Calculated properties

At the r2SCAN with semicore states level, a Ga atom (bonded to 4 O at 1.83 to 1.87 Å) in InGaZnO₄ (amorphous) (defect-free, quenched sample 8) (remark: such values missed their lab check; a learned potential made the glass) shows a C_Q (e²qQ/h) of ⁷¹Ga of 12.7 MHz.